Computed values

When Zn on Cu's site in amorphous Cu50Ta50 (mean over sites) is calculated with PBEsol on r2SCAN geometries (remark: not checked against measurements; a learned potential made the glass; only 2 sites gave a value; sites were chosen for an easy hop of the host's atom), the binding energy to a neighbouring Cu vacancy (positive if they attract) is 0.07 eV and the barrier to hop into a neighbouring Cu vacancy is 0.59 eV.